[GGA-PBEsol] L12 zirconium trialuminide (111) (Pm-3m), 11.8-Å-thick slab: surface energy = 1.20 J/m2
[GGA-PBEsol] trigonal BeZn2Se2Te (11-20) (P3m1), 6.0-Å-thick slab: surface energy = 0.46 J/m2
[rev-vdW-DF2] monoclinic Sr2ScNbO6 (010) (P21/c), 8.5-Å-thick slab (remark: doubtful: it includes the strain energy of another functional's geometry): surface energy = 1.42 J/m2
[r2SCAN+rVV10] tetragonal YbNi4P2 (001) (P42/mnm), 5.3-Å-thick slab (remark: doubtful: it includes the strain energy of another functional's geometry): surface energy = 2.16 J/m2
[HSE06] tetragonal Hf2Ta2NbC5 (001) (I4/mmm), 11.2-Å-thick slab (remark: doubtful: it includes the strain energy of another functional's geometry): surface energy = 1.79 J/m2
[GGA-PBEsol] triclinic Ti2TaNb3 (010) (P-1), 16.0-Å-thick slab: surface energy = 2.41 J/m2
[GGA-PBEsol] rhombohedral Pb3CdTe4 (11-20) (R-3m), 6.7-Å-thick slab: surface energy = 0.43 J/m2
[GGA-PBEsol] monoclinic W2GeSi3 (100) (P21/m), 9.1-Å-thick slab: surface energy = 2.49 J/m2
[GGA-PBEsol] tetragonal Co2CuAl3 (101) (P4/mmm), 10.8-Å-thick slab: surface energy = 2.60 J/m2
[vdW-DF-C09] tetragonal Mg6AuZn (100) (I4/mmm), 6.8-Å-thick slab (remark: doubtful: it includes the strain energy of another functional's geometry): surface energy = 1.07 J/m2
[GAM] rhombohedral YSc3Ni4 (10-10) (R-3m), 6.4-Å-thick slab (remark: doubtful: it includes the strain energy of another functional's geometry): surface energy = 1.70 J/m2
[LDA] monoclinic Pd2GeSi (100) (P21), 4.9-Å-thick slab (remark: doubtful: it includes the strain energy of another functional's geometry): surface energy = 0.88 J/m2
[PET-OMat-S+D3(BJ) (machine-learned potential)] tetragonal KAg2PSe4 (100) (I-42m), 10.3-Å-thick slab: surface energy = 0.32 J/m2
[r²SCAN] Ga5As4Sb (I-4), (100) surface, 18.2 Å film: surface energy = 1.00 J/m2
[optB86b-vdW] AgAt (F-43m), (110) surface, 11.7 Å film (remark: doubtful: it includes the strain energy of another functional's geometry): surface energy = 0.17 J/m2
[HSE06] rhombohedral LaNiAl4Ge2 (10-10) (R-3m), 3.6-Å-thick slab (remark: doubtful: it includes the strain energy of another functional's geometry): surface energy = 1.43 J/m2
[HSE06] tetragonal ScHfIr2 (100) (I4/mmm), 6.6-Å-thick slab (remark: doubtful: it includes the strain energy of another functional's geometry): surface energy = 2.09 J/m2
[HSE06] tetragonal Mg2Au2Ag (100) (P4/mbm), 11.2-Å-thick slab (remark: doubtful: it includes the strain energy of another functional's geometry): surface energy = 1.10 J/m2
[PET-OMAD-S+D3(BJ) (machine-learned potential)] orthorhombic RhAsTe (100) (Pca21), 9.2-Å-thick slab: surface energy = 1.54 J/m2
[r²SCAN] tetragonal YScTe (100) (P4/nmm), 8.4-Å-thick slab: surface energy = 0.91 J/m2
[r²SCAN] tetragonal NiAsO4 (110) (I41md), 13.2-Å-thick slab: surface energy = 0.77 J/m2
[BEEF-vdW] ScPd2In2 (P-3m1), (10-10) surface, 11.8 Å film (remark: doubtful: it includes the strain energy of another functional's geometry): surface energy = 1.21 J/m2
[GGA-PBEsol] K3In2Br5 (I4/mmm), (110) surface, 6.5 Å film: surface energy = 0.09 J/m2
[GGA-PBEsol] rhombohedral Ga5N2P2Sb (11-20) (R3m), 5.5-Å-thick slab: surface energy = 0.54 J/m2
[GAM] hexagonal SrPd2Al (10-10) (P63/mmc), 3.8-Å-thick slab (remark: doubtful: it includes the strain energy of another functional's geometry): surface energy = 1.07 J/m2
[r²SCAN] hexagonal YZrB4 (11-20) (P6/mmm), 8.0-Å-thick slab: surface energy = 2.87 J/m2
[GGA-PBEsol] ScZr2In3 (Cmmm), (100) surface, 13.2 Å film: surface energy = 1.31 J/m2
[optPBE-vdW] trigonal Co5Pd (10-10) (P-3m1), 8.8-Å-thick slab (remark: doubtful: it includes the strain energy of another functional's geometry): surface energy = 2.14 J/m2
[SevenNet-0 (machine-learned potential)] monoclinic CdHgSe2 (010) (Cm), 8.7-Å-thick slab: surface energy = 0.17 J/m2
[BLYP] tetragonal perovskite cesium strontium chloride (100), 3.9-Å-thick slab: surface energy = 0.26 J/m2
[HSE03] monoclinic Ca3Mg2Al7 (100) (C2/m), 4.6-Å-thick slab (remark: doubtful: it includes the strain energy of another functional's geometry): surface energy = 0.85 J/m2
[HSE06] L12 Ni3Fe (311) (Pm-3m), 6.3-Å-thick slab (remark: doubtful: it includes the strain energy of another functional's geometry): surface energy = 2.37 J/m2